[vdW-DF-C09] Ag8Sn2Sb (C2/m, No. 12) (remark: doubtful: it includes the strain energy of another functional's geometry): energy of formation = 0.13 eV per atom
[r2SCAN+SOC] TaIr3Ga2 (P4/mmm, No. 123), 5 GPa: density of states within about 0.2 eV of the Fermi level = 0.259 states/eV per atom
[LDA] Co2C (Pnnm, No. 58) (remark: doubtful: the average over energy may be far from the value at the Fermi level itself, and can even change the other way): density of states within about 0.2 eV of the Fermi level = 0.943 states/eV per atom
[MACE-MPA-0 (machine-learned potential)] MgMn3SeSTe2 (Cm, No. 8): shear modulus (Hill average) = 15.48 GPa, Young's modulus (Hill average) = 41.68 GPa, Poisson's ratio (Hill average) = 0.346, longitudinal speed of sound in a polycrystal = 4.047 km/s, transverse speed of sound in a polycrystal = 1.962 km/s, elastic Debye temperature = 214.5 K